DFT results

formula; symmetry; system; method; remark; result
SrCa2P2; P-3m1; -; PET-MAD-S 1.6 (machine-learned potential); -; volume 29 Å3/atom
LiLaC2N4; P21/m; -; DFT-HSE06; -; "computed max. energy gap near E_F 4.306 eV; computed E_LUMO − E_HOMO 4.306 eV"
tetragonal VWSn(110); I4/mmm; film 6.7 angstroms in thickness; HISS; doubtful: it includes the strain energy of another functional's geometry; surface energy γ 1.6 J/m²
CoIn8; P-62m; (10-10) surface, 6.7 Å film; DFT (LDA); doubtful: it includes the strain energy of another functional's geometry; surface energy γ 0.7 J/m²